DFT results

Calculations on the (110) surface of 3C-carborundum in F-43m (12.4 Å film with H-terminated surfaces) with PET-OMat-S+D3(BJ) (machine-learned potential) yield an E_surf with the bulk solid and H2 molecules as reference states of 0.113 J m-2.
With optB88-vdW, we obtain for the (110) surface of zinc-blende SiGe in F-43m (9.9 Å film, hydrogen-capped) (remark: doubtful: it includes the strain energy of another functional's geometry) an E_surf with the bulk solid and H2 molecules as reference states of 0.354 J m-2.
With LAK, we obtain for the (10-11) surface of R8 elemental silicon (10.5 Å film with H-terminated surfaces) (remark: doubtful: it includes the strain energy of another functional's geometry) an E_surf with the bulk solid and H2 molecules as reference states of -0.126 J m-2.
Calculations on the (111) surface of germanium-I (6.6 Å film with H-terminated surfaces) with DFT (PBEsol) yield an E_surf with the bulk solid and H2 molecules as reference states of 0.304 J m-2.